{"formula": "ZnC2O4·4H2O", "sg": "P3121", "xc": "r²SCAN+rVV10", "ω_max [cm^-1]": 3686, "highest zone-centre LO frequency [cm^-1]": 3686, "average phonon frequency [cm^-1]": 1004, "Debye temperature from the mean lattice vibrational frequency [K]": 1927, "largest gap in the vibrational density of states (VDOS) [cm^-1]": 1554, "zero-point energy (ZPE) [meV atom⁻¹]": 186.8}
{"formula": "zinc orthosilicate (Zn2SiO4)", "sg": "I-42m", "xc": "r2SCAN", "ω_max [cm^-1]": 1000, "highest zone-centre LO frequency [cm^-1]": 1000, "average phonon frequency [cm^-1]": 426, "Debye temperature from the mean lattice vibrational frequency [K]": 817, "largest gap in the vibrational density of states (VDOS) [cm^-1]": 216, "zero-point energy (ZPE) [meV atom⁻¹]": 79.2, "experiment": "Zn2SiO4 (willemite, R-3): Debye temperature 815 K (298 K, calorimetric, effective value from room-temperature heat capacity)"}